Relaxed structures from a DFT study of these cases:
- N on O's site with added H near the interface of amorphous HfO2 on amorphous In2O3
- N on O's site near the interface of amorphous HfO2 on amorphous In2O3

They can include metastable forms and reference structures, such as a clean host or a free molecule. Learned potentials proposed many of the starting structures, and made any amorphous part.

A periodic cell (HHf40In52NO157, charge +6), relaxed in HSE06:
251
Lattice="11 0 0 0 11 0 0 0 26.2338" pbc="T T T"
O 10.856 9.498 0.024
Hf 5.221 5.485 0.09
O 0.011 4.43 0.171
Hf 7.684 8.251 0.298
O 5.756 9.531 0.279
O 9.45 7.232 0.355
O 1.043 0.841 0.532
O 3.639 6.593 0.501
In 9.691 0.22 0.551
O 7.624 0.934 0.677
O 2.712 3.701 0.946
In 1.57 5.666 0.885
O 2.691 9.695 1.18
In 0.678 2.819 1.334
In 5.69 0.432 1.376
In 4.281 8.38 1.389
O 3.748 1.308 1.575
O 8.682 9.55 1.639
O 9.861 1.874 1.873
In 7.953 2.816 1.939
O 5.469 4.906 1.957
O 6.626 7.655 1.988
In 10.641 8.471 2.003
O 1.231 7.163 2.367
In 2.146 0.191 2.525
O 6.039 2.245 2.525
In 4.155 3.247 2.562
O 0.761 4.528 2.655
O 8.245 4.633 3.085
O 0.316 10.153 3.217
O 1.248 1.907 3.305
In 6.619 6.051 3.32
In 7.476 9.167 3.344
O 5.778 10.399 3.307
O 4.139 7.819 3.407
O 9.541 7.449 3.497
In 10.193 5.471 3.611
In 10.231 1.331 3.952
O 8.195 1.787 4.017
In 2.437 6.642 3.954
O 3.349 4.673 4.06
In 6.19 1.187 4.457
O 4.225 2.208 4.519
In 1.483 3.63 4.495
O 2.76 10.659 4.608
O 10.279 3.425 4.843
O 6.863 7.662 4.799
In 4.379 9.251 4.919
O 8.674 9.87 4.861
In 8.165 3.733 5.126
O 0.886 5.655 5.114
O 6.336 5.125 5.193
In 0.932 9.702 5.188
In 8.997 7.801 5.517
O 2.405 8.11 5.52
In 4.705 3.932 5.656
O 9.076 5.7 5.674
O 10.8 0.518 5.809
O 6.608 2.64 5.963
In 3.304 1.087 6.121
O 5.241 10.932 6.055
O 1.875 2.746 6.384
In 6.095 6.699 6.627
In 10.74 4.916 6.731
O 10.695 8.821 6.654
In 9.129 10.517 6.755
O 4.823 8.362 6.926
O 4.256 5.537 6.992
In 2.918 7.085 7.241
O 7.922 8.581 7.296
O 4.278 2.634 7.372
In 0.437 1.626 7.543
O 2.068 0.032 7.676
O 10.12 3.19 7.716
In 6.063 9.871 7.841
O 7.634 0.431 7.936
In 6.205 1.968 7.883
O 1.556 5.389 7.912
In 2.88 3.835 8.334
O 9.709 5.807 8.422
O 10.245 10.996 8.549
In 0.65 9.457 8.594
O 7.126 3.586 8.707
O 6.515 6.633 8.764
O 5.001 0.463 8.947
In 8.534 7.412 8.887
O 2.049 7.915 8.899
O 1.653 2.297 9.29
In 9.088 3.954 9.374
In 2.902 0.593 9.597
In 0.654 6.282 9.575
O 10.403 8.062 9.764
O 7.031 9.639 9.834
O 4.045 4.456 9.921
In 6.037 4.84 9.882
In 8.661 0.203 9.98
O 9.461 2.121 10.465
O 1.548 10.134 10.493
O 10.734 4.747 10.62
O 4.48 9.141 10.55
In 6.058 7.893 10.653
In 0.47 2.721 11.025
O 7.987 7.22 11.037
In 2.663 8.41 11.04
In 5.53 10.987 10.972
O 7.726 4.357 11.217
O 3.804 0.99 11.438
O 1.92 6.517 11.368
O 5.54 6.099 11.599
O 7.258 0.862 11.692
In 9.666 8.135 11.721
O 9.522 10.227 11.699
O 2.012 3.863 11.947
In 3.62 5.138 11.913
In 8.348 2.685 12.296
O 1.076 1.356 12.495
In 0.869 10.323 12.583
In 0.307 5.178 12.67
In 7.596 5.798 12.707
O 6.451 9.305 12.829
O 10.323 3.347 12.869
In 3.046 2.176 13.011
O 0.028 8.522 13.138
O 2.564 9.014 13.079
O 4.6 3.56 13.161
O 9.542 6.463 13.199
In 8.181 10.626 13.281
O 4.916 8.196 13.671
O 9.039 1.403 13.861
N 5.729 9.054 13.879
O 7.251 3.521 14.085
O 3.655 5.827 14.097
Hf 0.062 1.981 14.424
O 1.601 3.238 14.383
O 0.952 6.221 14.393
O 6.661 6.067 14.536
Hf 2.85 7.749 14.62
O 0.558 10.981 14.562
O 3.711 0.832 14.676
O 8.753 9.133 14.728
Hf 5.412 4.352 14.792
Hf 10.414 7.763 14.859
O 6.933 0.494 15.282
Hf 2.224 4.874 15.383
O 9.912 3.318 15.52
Hf 8.057 2.325 15.579
O 1.118 8.407 15.692
In 2.167 10.747 15.8
O 3.608 3.562 16.026
Hf 4.997 1 16.122
O 3.481 9.068 16.1
O 9.298 6.342 16.181
O 6.034 2.723 16.275
O 9.304 0.832 16.407
O 2.821 6.574 16.428
Hf 8.086 10.145 16.432
O 1.015 1.579 16.513
Hf 7.256 6.602 16.472
O 5.642 5.324 16.682
H 4.911 9.611 16.768
O 1.076 4.351 16.99
Hf 9.949 4.58 17.017
O 7.126 8.429 17.064
O 9.9 9.417 17.183
O 5.532 10.284 17.167
O 8.148 3.595 17.268
O 3.485 0.954 17.52
Hf 2.436 2.791 17.645
Hf 2.222 8.053 17.613
Hf 10.804 0.395 17.765
O 1.512 10.104 17.826
Hf 6.27 4.066 18.057
O 0.424 7.159 18.169
O 7.428 5.805 18.347
O 7.852 10.789 18.444
O 4.384 3.247 18.502
O 9.832 1.727 18.935
O 10.429 4.484 18.96
Hf 9.976 8.485 18.958
Hf 6.395 9.515 19.037
O 1.323 1.451 19.055
O 2.819 6.399 19.259
O 5.498 7.741 19.367
O 3.008 8.9 19.396
Hf 2.824 10.954 19.436
O 2.003 3.818 19.495
O 8.153 8.096 19.516
Hf 0.967 5.716 19.574
O 10.301 10.249 19.704
O 4.88 10.673 19.808
Hf 0.094 2.853 20.122
O 5.974 4.509 20.102
Hf 8.662 0.655 20.263
Hf 6.98 6.53 20.286
Hf 4.021 3.495 20.45
O 6.997 1.856 20.491
Hf 3.845 7.429 20.586
O 0.014 7.472 20.646
O 3.522 1.553 20.78
O 7.069 10.213 20.956
O 8.398 5.213 21.163
O 9.412 2.461 21.267
O 0.247 4.895 21.307
O 1.782 10.552 21.252
Hf 5.54 0.683 21.499
Hf 7.365 3.522 21.737
O 5.421 6.752 21.654
O 3.186 4.769 21.771
O 0.964 2.382 21.939
O 7.842 7.546 22.033
Hf 0.879 8.945 22.013
O 5.265 2.814 22.094
Hf 9.772 6.44 22.148
O 2.572 7.787 22.15
O 9.226 0.06 22.153
O 4.159 10.826 22.678
Hf 2.378 0.998 22.778
O 9.982 8.515 22.784
Hf 7.987 9.562 22.865
Hf 1.267 4.315 23.047
O 6.426 4.795 23.105
Hf 10.1 1.674 23.18
O 6.69 0.271 23.405
O 8.08 2.717 23.403
O 0.426 6.377 23.382
Hf 4.387 4.373 23.458
Hf 6.559 6.777 23.54
O 6.129 8.787 23.635
O 0.694 0.468 23.706
O 2.865 2.818 23.674
O 10.611 3.568 23.863
O 8.905 6.235 24.023
O 1.172 8.914 23.997
O 4.635 6.325 24.195
O 2.534 5.169 24.348
Hf 2.6 7.223 24.294
Hf 4.975 10.27 24.5
O 3.056 0.452 24.792
O 8.495 9.022 24.815
O 9.228 1.014 24.903
Hf 10.404 7.871 24.865
Hf 7.323 1.765 25.025
O 3.506 8.914 25.007
O 4.919 3.775 25.344
In 9.356 4.599 25.263
O 5.408 1.087 25.503
O 6.734 6.627 25.66
Hf 1.752 10.16 25.651
In 3.484 2.227 25.823
O 1.179 7.206 25.752
O 7.827 3.515 26.111

A periodic cell (HHf40In52NO157, charge +5, net moment 1 μB), relaxed in HSE06:
251
Lattice="11 0 0 0 11 0 0 0 26.2338" pbc="T T T"
Hf 5.211 5.444 0.108
O 0.026 4.397 0.151
O 9.465 7.167 0.34
Hf 7.714 8.171 0.301
O 5.715 9.478 0.286
O 1.006 0.791 0.541
In 9.722 0.179 0.595
O 3.647 6.522 0.593
O 7.624 0.882 0.711
In 1.586 5.648 0.833
O 2.712 3.653 0.948
O 2.657 9.659 1.115
In 0.672 2.791 1.33
In 5.685 0.385 1.394
In 4.227 8.351 1.386
O 3.745 1.263 1.589
O 8.693 9.502 1.625
O 9.846 1.861 1.905
In 7.932 2.786 1.949
O 5.496 4.845 1.966
O 6.65 7.622 1.986
In 10.661 8.428 1.975
O 1.258 7.133 2.328
In 2.113 0.152 2.477
O 6.028 2.2 2.546
In 4.147 3.215 2.569
O 0.745 4.505 2.639
O 8.231 4.607 3.091
O 0.328 10.105 3.2
O 1.242 1.881 3.306
In 6.609 6.033 3.319
In 7.49 9.153 3.338
O 5.789 10.382 3.347
O 4.125 7.829 3.417
O 9.566 7.43 3.493
In 10.176 5.444 3.591
In 10.217 1.34 3.972
In 2.43 6.638 3.955
O 8.176 1.782 4.064
O 3.339 4.663 4.059
In 6.178 1.178 4.5
O 4.223 2.206 4.539
In 1.466 3.626 4.479
O 2.748 10.658 4.609
O 6.869 7.654 4.78
O 8.748 9.88 4.804
O 10.264 3.418 4.861
In 4.375 9.261 4.931
In 8.142 3.73 5.14
O 0.86 5.659 5.089
O 6.301 5.125 5.188
In 0.922 9.704 5.181
In 9.008 7.804 5.507
O 2.395 8.104 5.538
In 4.684 3.929 5.674
O 9.049 5.699 5.657
O 10.797 0.536 5.825
O 6.58 2.656 6.003
In 3.28 1.099 6.119
O 5.208 10.935 6.101
O 1.864 2.771 6.37
In 6.118 6.704 6.614
In 10.713 4.98 6.722
O 10.732 8.847 6.691
In 9.095 10.53 6.737
O 4.811 8.361 6.935
O 4.203 5.525 7.013
O 7.946 8.639 7.186
In 2.938 7.144 7.287
O 4.245 2.635 7.425
In 0.409 1.701 7.539
O 2.076 0.083 7.705
O 10.122 3.296 7.763
O 7.621 0.473 7.924
O 1.512 5.473 7.916
In 6.037 9.877 7.925
In 6.2 2.017 7.953
In 2.904 3.958 8.321
O 9.636 5.948 8.424
O 10.232 0.071 8.537
In 0.638 9.541 8.6
O 6.586 6.639 8.65
O 7.076 3.664 8.757
In 8.436 7.633 8.952
O 2.005 7.923 8.987
O 5.079 0.519 9.066
O 1.663 2.415 9.26
In 9.033 4.074 9.39
In 0.482 6.402 9.477
In 2.951 0.737 9.554
O 7.288 9.467 9.672
O 10.386 8.188 9.847
O 4.019 4.673 9.922
In 6.033 5.042 9.875
In 8.648 0.256 9.954
O 4.525 9.246 10.341
O 9.525 2.224 10.423
O 1.525 10.282 10.477
O 10.716 4.969 10.709
In 0.478 2.859 10.975
In 6.157 8.21 11.045
In 2.728 8.647 10.957
O 8.009 7.248 11.118
In 5.439 0.13 11.205
O 7.695 4.414 11.246
O 3.732 1.198 11.425
O 7.306 1.02 11.48
O 5.559 6.267 11.644
O 9.541 10.24 11.773
O 1.946 4.045 11.909
In 3.638 5.248 11.928
O 2.136 6.941 11.919
In 9.698 8.125 11.856
In 8.319 2.696 12.266
O 1.058 1.487 12.5
O 6.278 9.703 12.499
In 0.604 10.469 12.482
In 7.551 5.847 12.729
O 10.238 3.384 12.848
In 0.199 5.177 12.812
In 2.993 2.326 13.045
O 4.581 3.65 13.136
O 2.561 9.495 13.174
O 9.466 6.535 13.313
O 0.19 8.473 13.256
In 7.956 10.63 13.25
O 9.028 1.365 13.837
N 4.561 8.017 13.839
O 3.404 5.856 13.971
Hf 2.204 7.61 13.982
O 7.186 3.334 14.099
Hf 0.037 2.104 14.376
O 1.502 3.491 14.364
O 0.425 0.096 14.563
O 6.619 5.882 14.576
O 0.724 6.233 14.563
O 5.404 8.229 14.565
O 8.662 9.099 14.639
O 3.741 0.962 14.676
Hf 5.442 4.134 14.851
O 6.926 0.312 15.144
Hf 10.255 7.899 15.106
In 2.292 10.538 15.112
O 9.834 3.298 15.513
Hf 2.256 5.025 15.503
Hf 8.016 2.173 15.569
O 1.2 8.629 15.58
O 3.561 3.639 16.033
H 4.371 8.935 16.055
O 9.205 6.293 16.227
O 2.885 6.91 16.154
Hf 5.03 0.695 16.265
O 5.975 2.528 16.291
O 3.799 9.63 16.398
O 9.247 0.735 16.473
O 1.005 1.815 16.452
Hf 7.166 6.512 16.514
Hf 8.064 10.057 16.474
O 5.618 5.171 16.701
O 9.859 8.998 16.902
Hf 9.881 4.532 17.029
O 6.955 8.366 17.024
O 1.08 4.576 17.125
O 8.133 3.431 17.274
Hf 2.133 8.166 17.503
O 6.274 10.736 17.515
Hf 0.001 0.542 17.561
O 3.578 0.983 17.645
Hf 2.51 2.783 17.659
O 1.406 10.115 17.801
Hf 6.29 3.92 18.074
O 0.448 7.204 18.092
O 7.398 5.66 18.341
O 4.384 3.27 18.51
O 8.47 10.195 18.636
O 10.368 4.327 18.948
Hf 9.901 8.497 18.939
O 1.387 1.435 18.989
O 9.952 1.472 19.015
Hf 6.52 9.402 19.063
O 2.83 6.306 19.231
O 5.529 7.68 19.346
O 2.962 8.864 19.289
Hf 0.96 5.632 19.425
Hf 2.871 10.916 19.417
O 2.027 3.75 19.493
O 8.172 7.821 19.517
O 4.912 10.479 19.871
Hf 0.135 2.773 20.144
O 6.018 4.357 20.126
O 10.475 9.863 20.237
Hf 6.934 6.385 20.314
Hf 8.812 0.458 20.381
O 7.111 1.682 20.503
Hf 4.055 3.422 20.473
O 10.954 7.283 20.547
Hf 3.819 7.421 20.497
O 3.599 1.475 20.743
O 7.161 10.098 20.967
O 0.291 4.785 21.229
O 8.404 5.075 21.155
O 9.48 2.333 21.306
O 1.863 10.541 21.255
Hf 5.584 0.579 21.493
O 5.337 6.663 21.624
Hf 7.397 3.389 21.739
O 3.188 4.631 21.799
Hf 0.733 8.94 21.791
O 1.024 2.301 21.944
O 7.785 7.409 22.03
O 2.486 7.752 22.007
O 5.316 2.696 22.091
Hf 9.777 6.327 22.08
O 9.242 10.981 22.31
O 9.927 8.387 22.719
O 4.195 10.781 22.697
Hf 2.42 0.922 22.794
Hf 7.975 9.442 22.885
Hf 1.287 4.257 23.003
O 6.422 4.717 23.076
Hf 10.14 1.618 23.248
O 0.433 6.279 23.317
O 6.707 0.178 23.427
O 8.107 2.653 23.433
Hf 4.39 4.303 23.479
Hf 6.527 6.688 23.542
O 6.124 8.704 23.648
O 2.902 2.745 23.707
O 0.749 0.453 23.797
O 10.632 3.522 23.85
O 1.09 8.882 23.863
O 8.93 6.169 24.01
Hf 2.534 7.196 24.115
O 4.615 6.264 24.198
O 2.527 5.135 24.314
Hf 4.978 10.206 24.518
O 3.09 0.38 24.818
Hf 10.399 7.8 24.798
O 8.511 8.952 24.814
O 3.453 8.84 24.909
O 9.26 0.994 24.969
Hf 7.34 1.698 25.049
In 9.363 4.544 25.248
O 4.921 3.73 25.37
O 5.423 1.036 25.517
Hf 1.711 10.082 25.55
O 6.736 6.562 25.658
O 1.197 7.181 25.663
In 3.49 2.168 25.834
O 7.838 3.461 26.118
O 10.847 9.435 26.231

A periodic cell (HHf40In52NO157, charge +5, net moment 1 μB), relaxed in HSE06:
251
Lattice="11 0 0 0 11 0 0 0 26.2338" pbc="T T T"
O 10.843 9.45 0.002
Hf 5.206 5.451 0.113
O 0.036 4.417 0.153
O 9.464 7.172 0.334
Hf 7.711 8.179 0.303
O 5.722 9.489 0.284
O 1.013 0.809 0.537
In 9.721 0.193 0.6
O 3.646 6.54 0.586
O 7.627 0.895 0.719
In 1.589 5.668 0.845
O 2.716 3.671 0.956
O 2.665 9.674 1.12
In 0.678 2.813 1.337
In 5.685 0.398 1.395
In 4.234 8.363 1.392
O 3.747 1.276 1.586
O 8.69 9.509 1.622
O 9.85 1.883 1.894
In 7.93 2.802 1.961
O 5.492 4.862 1.972
O 6.645 7.631 1.982
In 10.661 8.442 1.979
O 1.274 7.168 2.325
In 2.115 0.171 2.477
O 6.024 2.214 2.543
In 4.145 3.23 2.574
O 0.754 4.54 2.644
O 8.226 4.623 3.099
O 0.317 10.136 3.187
O 1.25 1.908 3.3
In 6.604 6.046 3.327
In 7.479 9.167 3.333
O 5.781 10.398 3.341
O 4.138 7.837 3.419
O 9.577 7.436 3.492
In 10.174 5.449 3.611
In 10.218 1.362 3.96
In 2.432 6.653 3.95
O 8.174 1.798 4.057
O 3.344 4.684 4.061
In 6.179 1.191 4.502
O 4.227 2.226 4.536
In 1.465 3.651 4.486
O 2.746 10.679 4.589
O 10.265 3.434 4.829
O 6.875 7.666 4.77
O 8.736 9.899 4.791
In 4.371 9.279 4.928
O 0.873 5.679 5.112
In 8.156 3.745 5.158
O 6.311 5.147 5.207
In 0.918 9.736 5.167
In 9.011 7.822 5.497
O 2.39 8.132 5.515
In 4.694 3.948 5.674
O 9.062 5.714 5.669
O 10.784 0.557 5.81
O 6.588 2.669 6.001
In 3.279 1.119 6.11
O 5.2 10.949 6.098
O 1.868 2.808 6.37
In 6.133 6.732 6.624
O 10.716 8.868 6.66
In 9.068 10.55 6.72
In 10.728 5.039 6.765
O 4.811 8.371 6.924
O 4.2 5.534 7.017
In 2.928 7.148 7.247
O 7.937 8.629 7.175
O 4.251 2.651 7.418
In 0.402 1.728 7.517
O 2.07 0.132 7.66
O 10.104 3.318 7.733
O 7.595 0.472 7.918
In 6.203 2.034 7.952
O 1.516 5.5 7.967
In 6.008 9.882 7.955
In 2.907 3.977 8.303
O 10.21 0.093 8.504
O 9.673 5.969 8.455
In 0.619 9.567 8.551
O 7.082 3.686 8.749
O 6.588 6.655 8.668
In 8.462 7.638 8.94
O 1.999 7.975 8.9
O 5.071 0.554 9.072
O 1.653 2.449 9.243
In 9.037 4.089 9.387
In 2.947 0.788 9.534
In 0.548 6.42 9.585
O 7.328 9.467 9.667
In 8.652 0.253 9.949
O 4.023 4.645 9.929
In 6.029 5.046 9.88
O 10.404 8.202 9.854
O 4.583 9.236 10.219
O 9.51 2.227 10.413
O 1.529 10.339 10.364
O 10.676 4.94 10.713
In 2.753 8.673 10.804
In 0.47 2.867 10.959
In 6.166 8.198 11.011
O 8.007 7.229 11.113
In 5.424 0.121 11.204
O 7.662 4.401 11.267
O 3.738 1.222 11.433
O 7.299 0.998 11.484
O 5.527 6.276 11.648
O 1.977 6.911 11.671
In 9.68 8.136 11.845
O 9.562 10.243 11.767
O 1.911 4.06 11.935
In 3.601 5.245 11.91
In 8.311 2.675 12.26
In 0.68 10.471 12.416
O 1.046 1.498 12.453
O 6.268 9.678 12.486
In 7.529 5.852 12.728
In 0.157 5.154 12.819
O 2.556 9.441 12.824
O 10.213 3.36 12.869
In 2.975 2.288 13.087
O 4.507 3.7 13.205
In 7.96 10.6 13.234
O 9.451 6.536 13.316
O 0.159 8.468 13.257
Hf 2.108 7.705 13.73
O 9.018 1.327 13.839
O 3.28 6.012 13.901
N 4.473 8.061 13.885
O 7.176 3.26 14.105
Hf 0.033 2.046 14.348
O 1.517 3.405 14.383
O 0.463 0.035 14.467
O 6.622 5.835 14.584
O 0.715 6.238 14.554
O 5.368 8.191 14.568
O 8.674 9.06 14.645
O 3.688 0.854 14.723
Hf 5.474 4.068 14.886
O 6.932 0.258 15.146
Hf 10.281 7.864 15.105
O 9.851 3.224 15.531
Hf 2.268 5.054 15.468
O 1.351 8.549 15.523
Hf 8.033 2.132 15.58
In 2.143 10.686 15.558
O 3.567 3.636 16.01
H 4.397 8.887 16.065
O 9.233 6.265 16.235
Hf 5.045 0.631 16.252
O 5.983 2.467 16.311
O 1.026 1.637 16.446
O 9.262 0.694 16.477
Hf 7.189 6.467 16.519
O 2.978 6.639 16.504
O 3.837 9.545 16.485
Hf 8.08 10.014 16.462
O 5.649 5.118 16.706
O 9.928 8.991 16.899
O 1.063 4.426 17.028
Hf 9.922 4.495 17.024
O 6.999 8.326 17.033
O 8.14 3.421 17.271
Hf 2.209 8.107 17.484
O 6.3 10.705 17.522
O 3.565 0.956 17.616
Hf 2.503 2.788 17.621
Hf 10.935 0.485 17.662
O 1.473 10.141 17.669
Hf 6.299 3.885 18.095
O 0.499 7.176 18.118
O 7.391 5.644 18.36
O 4.371 3.249 18.499
O 8.511 10.185 18.629
Hf 9.926 8.463 18.936
O 1.361 1.41 19.009
O 9.908 1.537 19.021
O 10.406 4.359 18.953
Hf 6.544 9.39 19.067
O 2.896 8.854 19.311
O 2.88 6.238 19.436
O 5.534 7.688 19.36
Hf 2.88 10.916 19.419
O 2.016 3.74 19.476
Hf 0.984 5.655 19.501
O 8.185 7.819 19.53
O 4.904 10.452 19.877
O 6 4.354 20.134
O 10.563 9.892 20.127
Hf 0.138 2.788 20.156
Hf 6.931 6.38 20.315
Hf 8.795 0.481 20.382
O 7.105 1.694 20.493
Hf 4.034 3.438 20.463
O 10.957 7.292 20.57
Hf 3.842 7.475 20.555
O 3.61 1.477 20.723
O 7.168 10.113 20.957
O 8.395 5.079 21.166
O 9.477 2.339 21.319
O 0.281 4.788 21.262
O 1.877 10.553 21.272
Hf 5.574 0.586 21.491
O 5.344 6.657 21.644
Hf 7.383 3.395 21.752
O 3.154 4.583 21.838
Hf 0.75 8.955 21.799
O 1.025 2.309 21.957
O 7.784 7.419 22.034
O 5.305 2.696 22.093
Hf 9.765 6.335 22.098
O 2.485 7.771 22.05
O 9.273 10.964 22.277
O 9.932 8.398 22.713
O 4.195 10.788 22.697
Hf 2.417 0.931 22.812
Hf 7.974 9.447 22.886
Hf 1.281 4.259 23.041
O 6.418 4.713 23.089
Hf 10.135 1.619 23.253
O 0.411 6.278 23.35
O 6.71 0.18 23.412
O 8.1 2.645 23.433
Hf 4.385 4.301 23.49
Hf 6.534 6.686 23.552
O 6.123 8.705 23.646
O 2.888 2.747 23.748
O 0.747 0.459 23.805
O 10.62 3.512 23.874
O 1.087 8.895 23.873
O 8.905 6.173 24.011
Hf 2.538 7.205 24.145
O 4.617 6.263 24.204
O 2.523 5.145 24.341
Hf 4.981 10.211 24.52
O 3.095 0.378 24.821
Hf 10.4 7.817 24.803
O 8.51 8.956 24.81
O 3.461 8.848 24.919
O 9.246 0.974 24.96
Hf 7.339 1.709 25.06
In 9.365 4.565 25.266
O 4.923 3.732 25.38
O 5.427 1.039 25.511
Hf 1.713 10.091 25.563
O 6.734 6.566 25.666
O 1.196 7.207 25.681
In 3.483 2.173 25.844
O 7.844 3.467 26.122

A periodic cell (HHf40In52NO157, charge +4, net moment 2 μB), relaxed in HSE06:
251
Lattice="11 0 0 0 11 0 0 0 26.2338" pbc="T T T"
Hf 5.212 5.457 0.089
O 0 4.397 0.16
O 9.463 7.173 0.332
Hf 7.712 8.174 0.283
O 5.712 9.484 0.284
O 0.999 0.791 0.54
In 9.718 0.174 0.583
O 3.644 6.527 0.581
O 7.622 0.88 0.697
In 1.577 5.641 0.823
O 2.698 3.652 0.938
O 2.651 9.661 1.109
In 0.66 2.785 1.324
In 5.681 0.389 1.385
In 4.223 8.354 1.382
O 3.737 1.266 1.583
O 8.686 9.5 1.62
O 9.839 1.849 1.904
In 7.928 2.779 1.931
O 5.485 4.844 1.948
O 6.643 7.615 1.972
In 10.654 8.419 1.965
O 1.25 7.12 2.326
In 2.105 0.145 2.473
O 6.024 2.2 2.541
In 4.141 3.214 2.559
O 0.74 4.493 2.637
O 8.227 4.596 3.076
O 0.323 10.091 3.201
O 1.23 1.868 3.304
In 6.607 6.021 3.301
In 7.483 9.143 3.331
O 5.783 10.376 3.336
O 4.11 7.829 3.415
O 9.556 7.421 3.486
In 10.169 5.435 3.581
In 10.206 1.323 3.972
In 2.42 6.629 3.959
O 8.165 1.768 4.056
O 3.328 4.652 4.052
In 6.165 1.164 4.495
O 4.208 2.194 4.529
In 1.457 3.611 4.476
O 2.735 10.644 4.608
O 6.857 7.638 4.77
O 8.736 9.863 4.804
O 10.252 3.404 4.852
In 4.362 9.248 4.94
In 8.127 3.713 5.129
O 0.847 5.645 5.079
O 6.293 5.102 5.163
In 0.912 9.69 5.187
In 9 7.788 5.507
O 9.038 5.682 5.64
O 2.391 8.087 5.55
In 4.675 3.913 5.67
O 10.78 0.517 5.825
O 6.567 2.636 5.997
In 3.268 1.084 6.118
O 5.192 10.92 6.099
O 1.844 2.747 6.366
In 6.105 6.684 6.594
In 10.697 4.955 6.709
O 10.728 8.822 6.691
In 9.079 10.504 6.745
O 4.802 8.347 6.943
O 4.197 5.52 6.988
O 7.941 8.62 7.186
In 2.934 7.132 7.311
O 4.23 2.62 7.412
In 0.393 1.671 7.548
O 2.06 0.054 7.704
O 10.108 3.271 7.747
O 7.6 0.441 7.929
O 1.503 5.451 7.893
In 6.181 1.987 7.95
In 6.013 9.848 7.96
In 2.88 3.925 8.324
O 9.616 5.923 8.41
O 10.217 0.042 8.536
O 6.59 6.594 8.61
In 0.627 9.51 8.622
O 7.065 3.639 8.725
In 8.403 7.613 8.962
O 1.998 7.885 9.03
O 5.054 0.5 9.069
O 1.642 2.386 9.265
In 9.023 4.043 9.379
In 0.453 6.378 9.445
In 2.925 0.696 9.562
O 7.259 9.43 9.69
In 6.025 5.019 9.849
O 10.361 8.165 9.837
O 4.012 4.639 9.9
In 8.629 0.23 9.964
O 9.521 2.2 10.412
O 4.52 9.221 10.363
O 1.502 10.246 10.492
O 10.741 4.959 10.708
In 0.461 2.848 10.996
In 2.73 8.642 11.045
O 7.997 7.241 11.125
In 6.131 8.19 11.136
In 5.417 0.11 11.231
O 7.718 4.389 11.188
O 3.681 1.128 11.436
O 7.28 1.012 11.464
O 5.57 6.216 11.616
O 9.509 10.249 11.763
O 1.959 4.019 11.911
In 3.68 5.186 11.938
In 9.684 8.128 11.853
O 2.331 6.912 12.065
In 8.305 2.676 12.258
O 1.029 1.475 12.527
O 6.267 9.702 12.543
In 0.586 10.464 12.515
In 7.625 5.793 12.694
O 10.226 3.387 12.84
In 0.247 5.165 12.84
In 2.969 2.295 13.049
O 4.62 3.526 13.028
O 2.566 9.444 13.173
O 9.53 6.504 13.283
O 0.114 8.542 13.258
In 7.947 10.621 13.274
O 9.023 1.365 13.836
O 7.152 3.323 14.04
O 3.57 5.628 14.094
Hf 2.517 7.556 14.098
N 4.707 8.029 14.293
Hf 10.997 2.107 14.416
O 1.449 3.5 14.364
O 6.665 5.818 14.482
O 0.851 6.278 14.525
O 0.447 0.106 14.616
O 3.739 0.961 14.673
O 8.666 9.103 14.684
Hf 5.351 4.203 14.759
O 6.921 0.354 15.149
Hf 10.34 7.948 15.091
In 2.333 10.502 15.083
O 5.552 8.101 15.18
Hf 7.969 2.229 15.544
O 9.793 3.369 15.506
Hf 2.215 4.987 15.551
O 1.312 8.617 15.561
O 3.501 3.572 16.046
H 4.454 9.039 16.096
O 9.155 6.38 16.188
O 2.903 6.85 16.212
Hf 5.029 0.733 16.265
O 5.934 2.586 16.252
Hf 7.047 6.651 16.363
O 9.238 0.814 16.464
O 0.956 1.851 16.482
O 3.8 9.658 16.464
Hf 8.087 10.114 16.474
O 5.551 5.256 16.606
O 9.981 9.179 16.9
Hf 9.771 4.603 17.03
O 1.019 4.644 17.172
O 7.14 8.428 17.187
O 8.076 3.459 17.271
Hf 10.983 0.508 17.545
Hf 2.184 8.18 17.515
O 6.283 10.778 17.514
O 3.594 1.014 17.675
Hf 2.488 2.753 17.673
O 1.46 10.133 17.815
Hf 6.234 4.018 17.991
O 0.454 7.25 18.061
O 7.332 5.756 18.238
O 4.362 3.332 18.497
O 8.493 10.237 18.658
O 10.308 4.346 18.943
Hf 9.923 8.532 18.915
O 1.376 1.419 19.003
O 9.953 1.474 19.009
Hf 6.545 9.432 19.053
O 2.826 6.313 19.212
O 2.966 8.862 19.334
Hf 0.947 5.629 19.354
O 5.533 7.72 19.36
Hf 2.871 10.917 19.408
O 2.005 3.753 19.486
O 8.237 7.824 19.568
O 4.921 10.512 19.855
Hf 0.122 2.788 20.119
O 6.04 4.375 20.084
O 10.505 9.874 20.232
Hf 6.95 6.401 20.257
Hf 8.819 0.477 20.381
O 7.12 1.688 20.521
Hf 4.066 3.441 20.454
O 10.986 7.299 20.525
Hf 3.823 7.399 20.5
O 3.6 1.497 20.738
O 7.163 10.114 20.975
O 8.399 5.1 21.142
O 0.288 4.804 21.197
O 9.479 2.357 21.302
O 1.876 10.55 21.266
Hf 5.582 0.594 21.472
O 5.361 6.642 21.609
Hf 7.401 3.408 21.723
O 3.198 4.657 21.776
Hf 0.748 8.941 21.77
O 1.016 2.312 21.932
Hf 9.783 6.356 22.04
O 7.785 7.431 22.033
O 2.513 7.759 22.019
O 5.323 2.725 22.07
O 9.254 10.994 22.31
O 9.937 8.403 22.701
O 4.205 10.805 22.697
Hf 2.421 0.937 22.78
Hf 7.98 9.451 22.873
Hf 1.286 4.277 22.964
O 6.431 4.715 23.093
Hf 10.15 1.635 23.236
O 0.439 6.296 23.287
O 6.717 0.189 23.44
O 8.116 2.669 23.425
Hf 4.391 4.314 23.462
Hf 6.528 6.694 23.511
O 2.913 2.758 23.684
O 6.126 8.714 23.65
O 0.756 0.471 23.801
O 10.647 3.539 23.841
O 1.09 8.888 23.859
O 8.95 6.181 23.993
Hf 2.537 7.203 24.109
O 4.612 6.277 24.184
O 2.522 5.142 24.293
Hf 4.98 10.218 24.511
O 3.09 0.392 24.815
Hf 10.4 7.8 24.779
O 8.521 8.962 24.808
O 3.451 8.852 24.906
O 9.272 1.014 24.966
Hf 7.345 1.697 25.029
In 9.356 4.544 25.223
O 4.909 3.746 25.361
O 5.421 1.05 25.514
Hf 1.709 10.093 25.534
O 6.74 6.568 25.639
O 1.188 7.171 25.653
In 3.489 2.179 25.821
O 7.834 3.464 26.107
O 10.85 9.435 26.228
